Relaxed structures from a DFT study of interstitial H near the interface of Al2O3 on cation-terminated In0.5Ga0.5As(001)

They can include metastable forms and reference structures, such as a clean host or a free molecule. Learned potentials proposed many of the starting structures, and made any amorphous part.

A periodic cell (Al58As48Ga28H3In28O98, charge +1), relaxed in r2SCAN:
263
Lattice="11.849 0 0 0 11.7451 0 0.4268 0.5867 31.418" pbc="T T T"
In 6.583 5.628 0.001
In 0.451 0.127 0.068
Ga 9.136 3.158 0.097
O 7.996 10.668 0.092
Ga 2.749 3.299 0.271
In 11.431 6.669 0.293
In 6.209 0.07 0.477
Ga 2.923 9.193 0.869
Ga 9.024 9.322 0.863
As 4.444 4.752 1.517
As 7.703 1.834 1.672
As 10.295 4.735 1.658
As 7.578 7.492 1.728
As 1.723 1.661 1.825
As 1.579 7.479 1.837
As 10.598 10.793 1.927
As 4.471 10.634 1.997
In 0.097 3.23 3.109
In 5.97 3.278 3.089
Ga 9.061 0.382 3.246
Ga 3.145 6.085 3.187
Ga 8.92 6.094 3.24
In 6.036 8.964 3.284
In 0.128 9.116 3.347
Ga 3.051 0.347 3.394
As 1.732 4.639 4.632
As 7.673 10.543 4.627
As 4.503 1.801 4.717
As 10.36 1.857 4.718
As 7.567 4.642 4.695
As 4.375 7.592 4.732
As 10.333 7.574 4.685
As 1.738 10.552 4.804
In 6.074 0.246 6.134
In 0.135 6.124 6.118
Ga 8.994 9.077 6.134
In 11.931 0.315 6.163
Ga 3.079 3.217 6.155
Ga 8.966 3.236 6.185
In 6.015 6.137 6.172
Ga 3.072 9.078 6.235
As 7.633 1.728 7.641
As 1.713 1.755 7.63
As 4.423 4.67 7.641
As 10.366 4.686 7.623
As 1.691 7.594 7.646
As 7.621 7.627 7.619
As 10.347 10.546 7.609
As 4.463 10.555 7.643
Ga 3.072 0.273 9.082
Ga 8.998 0.254 9.091
In 6.027 3.2 9.098
In 11.946 3.202 9.101
Ga 3.062 6.129 9.091
Ga 9.001 6.158 9.068
In 6.029 9.072 9.117
In 11.925 9.072 9.086
As 7.641 4.692 10.544
As 1.679 10.55 10.536
As 4.427 1.735 10.566
As 10.365 1.71 10.572
As 1.683 4.696 10.563
As 4.437 7.566 10.568
As 10.355 7.586 10.577
As 7.64 10.531 10.572
In 6.068 0.293 12.017
Ga 3.048 3.221 11.987
Ga 9.005 3.219 11.993
Ga 3.017 9.034 11.951
Ga 8.977 9.035 12.027
In 11.953 0.243 12.064
In 6.064 6.134 12.062
In 11.952 6.135 12.075
As 4.41 10.494 13.341
As 1.673 1.81 13.48
As 7.65 1.801 13.483
As 4.431 4.646 13.481
As 10.372 4.626 13.535
As 1.678 7.64 13.54
As 10.331 10.477 13.499
As 7.668 7.574 13.578
Ga 3.092 12.002 14.727
Ga 9.004 0.281 14.881
Ga 3.062 6.114 14.907
In 5.986 9.119 14.877
In 5.986 3.179 14.989
Ga 9.038 6.047 15.05
In 11.935 3.199 15.089
In 11.816 8.974 15.056
As 1.632 10.684 16.19
As 4.516 1.455 16.319
As 7.471 10.741 16.291
As 4.493 7.548 16.369
As 10.375 1.572 16.506
As 7.669 4.508 16.52
As 1.787 4.689 16.468
As 10.407 7.397 16.673
Ga 2.913 9.047 17.409
Ga 8.759 9.052 17.437
Ga 3.082 2.888 17.6
In 6.409 6.397 17.746
In 0.467 0.487 17.976
Ga 8.886 2.807 18.012
In 6.114 0.391 18.249
O 1.52 8.019 18.158
In 0.561 6.164 18.297
O 7.367 8.119 18.344
O 1.651 2.11 18.594
O 7.869 1.477 18.945
O 4.308 3.328 18.951
H 9.627 3.672 19.073
O 2.838 10.017 19.097
O 8.77 10.087 19.083
O 3.309 6.049 19.51
O 4.373 0.693 19.593
Al 1.351 9.015 19.58
Al 4.523 4.861 19.74
Al 7.226 9.25 19.698
O 5.761 10.237 19.708
O 0.771 4.6 19.795
O 6.013 5.849 19.765
O 11.464 9.294 19.819
O 11.759 11.704 19.935
Al 10.226 10.63 20.006
Al 1.21 2.931 20.084
Al 4.071 10.786 20.151
O 11.816 6.96 20.5
Al 4.439 2.214 20.575
Al 8.057 1.529 20.77
O 11.528 2.466 20.848
O 6.334 2.277 20.865
O 9.614 0.426 20.966
Al 3.089 6.857 20.994
O 2.23 8.351 20.971
O 2.633 2.857 21.151
O 7.226 8.184 21.165
O 4.716 4.069 21.346
Al 0.504 5.518 21.254
Al 6.183 6.723 21.324
Al 11.03 8.347 21.338
O 9.556 9.629 21.436
Al 11.457 0.795 21.578
O 8.672 3.029 21.626
O 3.187 10.641 21.797
Al 10.39 3.293 21.949
Al 6.49 3.753 21.894
O 2.156 5.68 22.009
O 4.553 6.981 21.98
O 7.511 12.064 22.112
O 4.445 1.128 22.178
O 11.02 4.918 22.252
O 6.945 5.447 22.305
O 1.238 0.879 22.429
Al 3.065 4.084 22.45
O 9.91 7.401 22.45
Al 8.462 8.469 22.501
O 12.15 9.146 22.514
Al 2.129 9.303 22.482
Al 9.067 11.136 22.485
Al 6.095 1.129 22.817
Al 2.93 12.155 22.78
O 10.772 11.487 23.044
O 10.981 2.317 23.299
O 6.273 2.83 23.346
H 8.556 2.676 23.424
Al 10.352 6.054 23.497
O 1.601 3.753 23.624
O 2.851 8.136 23.638
O 8.52 9.893 23.645
O 4.153 4.799 23.673
Al 1.053 2.05 23.811
Al 3.775 6.609 23.766
O 7.586 7.62 23.842
Al 11.786 10.292 23.851
Al 7.403 5.896 23.98
O 1.761 10.355 24.098
O 2.847 1.316 24.334
O 9.035 5.204 24.267
O 8.579 2.475 24.379
O 11.802 6.393 24.457
O 6.254 0.723 24.575
Al 1.213 5.118 24.77
O 5.212 6.796 24.797
Al 10.312 1.859 24.971
Al 6.601 2.487 25.07
O 6.789 4.659 25.116
Al 8.168 8.908 25.11
Al 2.385 9.012 25.115
Al 5.016 4.903 25.225
O 10.997 9.597 25.25
O 12.099 1.484 25.259
O 2.676 5.941 25.278
O 6.35 9.566 25.347
O 9.487 7.578 25.566
Al 8.641 4.027 25.692
Al 11.399 7.81 25.748
Al 3.743 1.399 25.874
O 4.888 2.96 25.856
O 10.337 3.428 25.927
Al 5.382 8.2 25.921
Al 6.168 11.259 25.872
O 9.629 0.578 26.107
O 1.239 8.333 26.235
O 3.715 8.79 26.225
O 1.104 4.315 26.351
O 7.612 2.702 26.538
O 4.606 11.747 26.52
O 8.564 9.723 26.681
Al 10.234 10.571 26.711
Al 0.77 1.069 26.859
O 4.59 5.333 26.927
O 2.445 1.472 27.098
Al 2.659 5.115 27.066
Al 9.386 6.63 27.06
O 11.157 6.557 27.067
O 6.584 7.484 27.063
O 12.019 11.229 27.075
Al 11.522 3.699 27.193
O 8.718 5.034 27.221
O 6.972 11.998 27.278
Al 8.43 1.293 27.39
Al 2.605 8.12 27.613
Al 4.972 3.635 27.733
O 11.612 2.083 27.901
O 1.944 6.467 28.005
Al 7.625 8.843 28.041
O 3.198 3.767 28.148
Al 5.649 6.337 28.156
O 10.804 9.451 28.19
O 4.968 2.039 28.41
O 4.19 7.558 28.386
O 6.029 9.72 28.424
Al 5.453 12.024 28.387
O 6.314 4.613 28.508
Al 12.13 6.234 28.479
O 8.865 7.47 28.454
Al 12.168 10.443 28.631
O 8.988 2.621 28.668
Al 8.07 4.157 28.682
O 1.935 9.554 28.68
O 9.301 11.986 28.693
Al 3.141 1.931 28.751
O 11.828 4.52 28.758
O 3.742 11.882 29.148
Al 10.523 1.481 29.223
Al 5.187 8.571 29.436
Al 9.989 8.482 29.458
O 8.421 9.501 29.521
O 6.21 7.139 29.743
O 11.433 7.208 29.692
O 11.726 11.796 29.735
Al 3.005 10.478 29.773
Al 8.139 11.177 29.765
O 1.779 2.128 29.9
O 6.573 12.026 29.851
Al 0.707 3.532 30.084
O 8.369 4.738 30.402
O 10.963 2.684 30.618
O 4.156 9.371 30.578
H 4.191 3.232 30.688
O 1.584 4.643 31.1
O 10.48 8.863 31.163
O 2.135 10.791 31.26

A periodic cell (Al58As48Ga28H3In28O98, charge +1), relaxed in r2SCAN:
263
Lattice="11.849 0 0 0 11.7451 0 0.4268 0.5867 31.418" pbc="T T T"
In 6.559 5.625 0.032
In 0.507 0.074 0.13
Ga 9.122 3.112 0.114
O 7.943 10.623 0.141
Ga 2.721 3.267 0.281
In 11.41 6.645 0.32
In 6.161 0.045 0.481
Ga 2.95 9.148 0.891
Ga 9.009 9.298 0.889
As 4.423 4.727 1.521
As 7.678 1.802 1.671
As 10.289 4.695 1.669
As 1.576 7.45 1.844
As 7.575 7.466 1.754
As 1.725 1.65 1.867
As 10.591 10.773 1.935
As 4.462 10.611 2.03
In 0.087 3.214 3.141
In 5.961 3.261 3.094
Ga 3.137 6.064 3.201
Ga 9.053 0.368 3.251
Ga 8.916 6.06 3.255
In 6.04 8.948 3.307
Ga 3.05 0.329 3.428
In 0.129 9.096 3.352
As 1.729 4.624 4.647
As 7.675 10.532 4.636
As 4.505 1.79 4.732
As 10.346 1.839 4.729
As 7.555 4.622 4.704
As 4.367 7.577 4.737
As 10.33 7.555 4.686
As 1.727 10.535 4.817
In 6.077 0.235 6.146
In 0.133 6.116 6.129
Ga 8.996 9.064 6.139
In 11.923 0.304 6.175
Ga 3.078 3.207 6.169
Ga 8.957 3.224 6.196
In 6.01 6.127 6.18
Ga 3.068 9.066 6.243
As 1.707 1.748 7.632
As 7.629 1.721 7.65
As 4.419 4.665 7.647
As 10.358 4.679 7.623
As 7.617 7.622 7.618
As 4.458 10.548 7.644
As 10.341 10.537 7.614
As 1.687 7.588 7.651
Ga 8.995 0.25 9.098
Ga 3.069 0.27 9.084
In 6.026 3.2 9.105
In 11.943 3.201 9.103
Ga 3.06 6.127 9.096
Ga 8.998 6.156 9.069
In 6.027 9.069 9.118
In 11.926 9.072 9.092
As 7.638 4.697 10.543
As 1.677 10.553 10.536
As 4.422 1.737 10.561
As 10.361 1.711 10.569
As 1.679 4.697 10.559
As 4.433 7.568 10.565
As 10.351 7.587 10.57
As 7.633 10.534 10.57
In 6.064 0.303 12.014
Ga 3.045 3.224 11.984
Ga 9.005 3.226 11.99
Ga 3.019 9.04 11.951
Ga 8.975 9.04 12.018
In 11.953 0.252 12.063
In 6.058 6.139 12.062
In 11.953 6.144 12.07
As 4.405 10.509 13.336
As 1.671 1.819 13.474
As 7.646 1.812 13.473
As 10.379 4.633 13.523
As 4.422 4.653 13.473
As 1.678 7.649 13.532
As 10.323 10.489 13.484
As 7.663 7.587 13.563
Ga 3.084 12.012 14.728
Ga 9.005 0.298 14.872
Ga 3.056 6.119 14.906
In 5.999 9.151 14.867
In 5.98 3.189 14.981
Ga 9.028 6.05 15.021
In 11.822 9.001 15.036
In 11.953 3.225 15.088
As 1.614 10.706 16.195
As 4.503 1.474 16.311
As 4.497 7.577 16.337
As 7.471 10.774 16.287
As 10.385 1.591 16.479
As 7.673 4.524 16.488
As 1.774 4.727 16.479
As 10.378 7.443 16.635
Ga 2.909 9.058 17.385
Ga 8.771 9.117 17.459
Ga 3.075 2.915 17.598
In 6.44 6.454 17.68
In 0.437 0.505 17.998
Ga 8.899 2.814 17.99
In 6.103 0.424 18.248
O 1.535 8.017 18.159
In 0.437 6.218 18.25
O 7.385 8.165 18.349
O 1.643 2.129 18.579
O 7.906 1.458 18.907
O 4.356 3.326 18.909
H 9.634 3.707 19.026
O 2.839 10.057 19.064
O 8.782 10.15 19.107
O 3.459 6.054 19.369
Al 1.353 9.062 19.545
O 4.378 0.721 19.602
O 0.701 4.633 19.717
Al 4.632 4.846 19.697
O 6.156 5.789 19.683
Al 7.251 9.31 19.705
O 5.758 10.252 19.669
O 11.497 9.345 19.827
O 11.709 11.757 19.951
Al 1.19 2.983 20.052
Al 10.214 10.648 20.106
Al 4.082 10.806 20.121
O 11.719 6.962 20.432
Al 4.452 2.277 20.555
Al 8.036 1.489 20.732
O 6.348 2.302 20.787
O 11.519 2.499 20.83
Al 3.095 6.874 20.802
O 2.25 8.373 20.912
O 9.599 0.467 21.09
O 2.641 2.982 21.076
O 7.298 8.214 21.141
Al 0.442 5.537 21.193
Al 6.327 6.725 21.18
O 4.791 4.105 21.329
Al 11.018 8.347 21.332
O 8.638 3.084 21.519
O 9.617 9.578 21.451
Al 11.489 0.832 21.608
O 4.659 7.145 21.712
Al 6.751 3.743 21.789
O 2.137 5.729 21.814
O 3.232 10.664 21.79
Al 10.364 3.287 21.945
O 7.363 11.997 21.99
O 4.42 1.273 22.167
O 10.99 4.922 22.25
O 7.001 5.484 22.256
O 1.31 0.947 22.375
Al 3.088 4.224 22.355
Al 2.151 9.312 22.439
O 9.929 7.384 22.52
Al 8.516 8.515 22.503
O 0.347 9.052 22.513
Al 9.024 11.406 22.733
Al 2.969 0.445 22.757
Al 6.068 1.163 22.781
O 10.902 11.451 23.042
O 11.076 2.355 23.287
O 6.57 2.831 23.283
Al 4.136 6.923 23.398
O 4.11 5.147 23.527
Al 10.326 6.014 23.547
H 8.315 1.798 23.643
O 1.716 3.77 23.622
O 2.918 8.156 23.587
O 8.545 9.92 23.666
Al 1.117 2.068 23.792
O 7.565 7.613 23.841
Al 11.82 10.206 23.827
O 8.924 1.098 23.9
Al 7.323 5.868 23.984
O 1.776 10.316 24.079
O 8.946 5.088 24.281
O 2.864 1.264 24.352
O 5.986 0.846 24.548
O 11.833 6.277 24.495
Al 1.286 5.032 24.839
O 5.1 7.057 24.847
Al 10.402 1.599 24.881
Al 6.287 2.788 25.025
O 6.406 4.76 25.046
Al 8.147 8.906 25.092
Al 2.415 8.995 25.096
O 12.174 1.386 25.221
O 11.06 9.512 25.249
Al 4.63 5.292 25.271
O 6.368 9.665 25.375
O 2.784 5.643 25.529
O 9.517 7.502 25.493
Al 11.446 7.72 25.714
O 10.342 3.252 25.832
Al 8.776 4.045 25.762
Al 6.162 11.382 25.832
Al 3.742 1.349 25.895
O 4.737 2.94 25.943
O 7.774 2.618 25.956
Al 5.364 8.375 26.056
O 1.298 8.204 26.184
O 9.783 12.21 26.236
O 3.681 8.912 26.284
O 1.018 4.235 26.412
O 4.629 11.742 26.618
O 8.624 9.647 26.675
Al 10.314 10.465 26.695
Al 0.803 0.989 26.839
Al 9.386 6.677 27.049
O 2.452 1.444 27.131
O 4.573 5.355 27.077
O 11.147 6.564 27.094
O 6.599 7.505 27.063
O 12.126 11.126 27.08
Al 11.448 3.577 27.201
Al 2.577 5.03 27.229
O 8.715 5.072 27.196
O 7.008 12.086 27.235
Al 8.503 1.3 27.308
Al 2.6 8.082 27.624
Al 4.927 3.653 27.771
O 11.614 1.976 27.905
Al 7.649 8.85 28.037
O 1.905 6.441 28.106
Al 5.667 6.343 28.163
O 10.826 9.414 28.213
O 3.162 3.727 28.269
O 8.84 2.715 28.397
O 4.206 7.589 28.366
O 6.046 9.705 28.387
Al 5.46 12.049 28.377
O 4.974 2.055 28.464
O 6.334 4.61 28.514
Al 12.076 6.179 28.517
O 8.854 7.459 28.471
Al 12.223 10.36 28.642
Al 8.064 4.231 28.716
O 1.962 9.486 28.723
Al 3.136 1.89 28.793
O 11.759 4.451 28.761
O 9.277 12.085 28.819
O 3.745 11.872 29.183
Al 10.675 1.302 29.28
Al 5.21 8.576 29.432
Al 9.983 8.464 29.483
O 8.442 9.521 29.509
O 11.37 7.147 29.73
O 6.21 7.132 29.754
Al 3.031 10.449 29.793
Al 8.134 11.187 29.806
O 11.796 11.683 29.773
O 1.742 2.068 29.931
O 6.547 11.982 29.856
Al 0.672 3.48 30.09
O 8.389 4.738 30.426
O 10.918 2.611 30.587
O 4.201 9.362 30.597
H 4.167 3.173 30.725
O 1.548 4.594 31.099
O 10.473 8.851 31.183
O 2.164 10.744 31.286

A periodic cell (Al58As48Ga28H3In28O98, charge +1), relaxed in r2SCAN:
263
Lattice="11.849 0 0 0 11.7451 0 0.4268 0.5867 31.418" pbc="T T T"
In 6.554 5.641 0.033
In 0.455 0.11 0.075
Ga 9.114 3.14 0.117
O 7.953 10.635 0.111
Ga 2.684 3.317 0.238
In 11.435 6.626 0.285
In 6.178 0.056 0.469
Ga 2.922 9.179 0.875
Ga 9.016 9.301 0.86
As 4.411 4.741 1.51
As 7.676 1.817 1.67
As 10.285 4.717 1.666
As 7.572 7.487 1.745
As 1.708 1.673 1.815
As 1.569 7.468 1.834
As 10.583 10.786 1.916
As 4.456 10.631 2.006
In 0.085 3.224 3.127
In 5.952 3.277 3.088
Ga 9.051 0.376 3.244
Ga 3.134 6.084 3.192
Ga 8.915 6.084 3.251
In 6.031 8.968 3.295
In 0.12 9.114 3.34
Ga 3.04 0.357 3.392
As 1.724 4.639 4.638
As 7.669 10.546 4.632
As 4.493 1.803 4.72
As 10.347 1.849 4.721
As 7.553 4.638 4.696
As 4.367 7.592 4.732
As 10.329 7.573 4.685
As 1.727 10.557 4.796
In 6.07 0.252 6.139
In 0.133 6.13 6.126
Ga 8.993 9.079 6.14
In 11.927 0.317 6.17
Ga 3.075 3.222 6.164
Ga 8.958 3.238 6.189
In 6.011 6.142 6.178
Ga 3.067 9.087 6.232
As 7.629 1.734 7.645
As 1.709 1.76 7.633
As 4.42 4.677 7.646
As 10.361 4.691 7.622
As 1.69 7.605 7.646
As 7.619 7.633 7.621
As 4.459 10.561 7.643
As 10.344 10.55 7.614
Ga 3.073 0.283 9.088
Ga 8.998 0.264 9.099
In 6.029 3.212 9.106
In 11.946 3.214 9.106
Ga 3.063 6.142 9.096
Ga 9.003 6.167 9.072
In 6.029 9.083 9.122
In 11.929 9.083 9.095
As 7.645 4.705 10.549
As 1.684 10.562 10.541
As 4.429 1.747 10.569
As 10.366 1.722 10.576
As 1.684 4.71 10.565
As 4.44 7.578 10.572
As 10.358 7.597 10.579
As 7.639 10.545 10.576
In 6.073 0.312 12.026
Ga 3.053 3.238 11.991
Ga 9.013 3.237 12.002
Ga 3.027 9.05 11.961
Ga 8.982 9.05 12.03
In 11.959 0.259 12.069
In 6.07 6.15 12.07
In 11.959 6.154 12.083
As 4.418 10.512 13.351
As 1.679 1.827 13.479
As 7.657 1.821 13.488
As 10.382 4.646 13.543
As 4.436 4.663 13.484
As 1.688 7.657 13.546
As 10.336 10.494 13.499
As 7.675 7.593 13.58
Ga 3.095 0.277 14.735
Ga 9.019 0.306 14.886
Ga 3.077 6.136 14.92
In 6.006 9.146 14.888
In 5.994 3.201 14.997
In 11.957 3.225 15.096
Ga 9.042 6.068 15.057
In 11.828 8.999 15.059
As 1.629 10.713 16.2
As 4.524 1.474 16.321
As 7.495 10.764 16.299
As 4.508 7.581 16.377
As 10.395 1.599 16.501
As 7.669 4.542 16.523
As 1.805 4.713 16.479
As 10.41 7.434 16.678
Ga 2.916 9.076 17.411
Ga 8.789 9.107 17.484
Ga 3.11 2.916 17.615
In 6.435 6.452 17.757
In 0.463 0.506 18.003
Ga 8.898 2.829 17.999
In 6.114 0.395 18.247
O 1.549 8.022 18.168
In 0.536 6.194 18.283
O 7.402 8.162 18.373
O 1.671 2.131 18.59
O 7.889 1.482 18.916
O 4.373 3.348 18.941
H 9.632 3.701 19.058
O 2.828 10.055 19.094
O 8.78 10.149 19.126
O 3.395 6.05 19.504
O 4.391 0.718 19.608
Al 1.367 9.015 19.592
Al 7.242 9.302 19.729
O 5.749 10.244 19.666
O 0.801 4.643 19.776
Al 4.608 4.865 19.761
O 6.09 5.867 19.77
O 11.501 9.334 19.839
O 11.726 11.749 19.946
Al 1.227 2.971 20.07
Al 10.226 10.651 20.104
Al 4.078 10.805 20.138
O 11.852 6.989 20.497
Al 4.466 2.261 20.568
Al 8.059 1.481 20.729
O 11.54 2.499 20.814
O 6.361 2.26 20.87
Al 3.146 6.871 20.968
O 2.303 8.372 20.96
O 9.627 0.488 21.08
O 2.672 2.946 21.101
Al 0.547 5.545 21.246
O 7.248 8.232 21.183
Al 6.245 6.746 21.327
Al 11.043 8.362 21.348
O 4.815 4.07 21.363
O 9.623 9.613 21.467
Al 11.497 0.831 21.595
O 8.649 3.057 21.579
O 3.241 10.664 21.811
Al 10.392 3.301 21.924
Al 6.713 3.729 21.87
O 2.21 5.713 22.012
O 4.603 6.996 21.975
O 7.398 11.952 21.952
O 4.426 1.248 22.183
O 11.045 4.926 22.218
O 7.015 5.463 22.295
O 1.309 0.946 22.378
Al 3.141 4.107 22.431
O 9.919 7.398 22.467
Al 8.514 8.554 22.498
O 0.364 9.074 22.53
Al 2.179 9.307 22.48
Al 6.101 1.127 22.718
Al 9.052 11.401 22.73
Al 2.963 0.438 22.773
O 10.916 11.46 23.029
H 8.578 1.891 23.323
O 11.068 2.361 23.268
O 6.54 2.792 23.355
Al 10.366 6.033 23.467
O 1.675 3.756 23.604
O 2.883 8.143 23.647
O 4.216 4.827 23.678
Al 3.804 6.632 23.707
O 8.559 9.948 23.686
Al 1.083 2.07 23.786
O 7.601 7.654 23.826
Al 11.832 10.232 23.837
O 8.896 1.157 23.868
Al 7.45 5.926 23.958
O 1.792 10.348 24.101
O 9.048 5.126 24.217
O 2.857 1.296 24.349
O 11.81 6.361 24.444
O 6.048 0.685 24.5
Al 1.231 5.095 24.737
O 5.17 6.87 24.816
Al 10.363 1.653 24.882
Al 6.385 2.399 25.054
Al 8.174 8.916 25.103
Al 2.4 9.01 25.123
O 12.14 1.423 25.222
O 6.793 4.785 25.163
Al 5.031 5.051 25.242
O 11.028 9.54 25.239
O 2.685 5.901 25.291
O 6.355 9.579 25.36
O 9.479 7.539 25.542
Al 8.625 4.1 25.701
Al 11.422 7.763 25.716
O 10.267 3.307 25.793
Al 6.125 11.264 25.846
Al 3.706 1.354 25.892
O 4.864 2.928 25.889
O 7.8 2.552 26.048
Al 5.373 8.239 25.954
O 1.256 8.293 26.226
O 9.75 12.22 26.193
O 1.046 4.286 26.309
O 3.711 8.823 26.261
O 4.591 11.732 26.576
O 8.588 9.684 26.692
Al 10.286 10.494 26.7
Al 0.759 1.02 26.84
Al 2.614 5.096 27.041
O 4.568 5.336 26.95
O 2.422 1.454 27.112
Al 11.444 3.639 27.103
Al 9.389 6.647 27.06
O 11.152 6.555 27.056
O 6.575 7.482 27.074
O 12.091 11.156 27.07
O 8.74 5.03 27.225
O 6.957 12.071 27.206
Al 8.479 1.268 27.299
Al 2.596 8.097 27.62
Al 4.92 3.649 27.746
O 11.571 2.04 27.857
O 1.926 6.439 28.009
Al 7.632 8.834 28.042
O 3.151 3.757 28.132
Al 5.637 6.34 28.16
O 10.815 9.429 28.207
O 4.947 2.056 28.429
O 4.183 7.552 28.399
O 6.039 9.714 28.413
Al 5.44 12.045 28.376
O 8.859 2.646 28.494
O 6.317 4.604 28.473
Al 12.108 6.191 28.467
O 8.857 7.451 28.467
Al 12.194 10.403 28.639
Al 8.065 4.199 28.718
O 11.765 4.473 28.686
O 1.948 9.517 28.707
O 9.262 12.021 28.747
Al 3.111 1.923 28.758
Al 10.554 1.409 29.214
O 3.728 11.891 29.162
Al 5.193 8.572 29.434
Al 9.987 8.461 29.469
O 8.427 9.495 29.522
O 6.204 7.128 29.749
O 11.411 7.16 29.69
O 11.74 11.765 29.728
Al 3.014 10.47 29.78
Al 8.12 11.167 29.78
O 6.549 12.005 29.838
O 1.734 2.121 29.89
Al 0.647 3.518 30.033
O 8.361 4.737 30.422
O 10.899 2.665 30.563
H 4.128 3.272 30.644
O 4.176 9.377 30.585
O 1.511 4.647 31.047
O 10.481 8.838 31.169
O 2.136 10.778 31.264
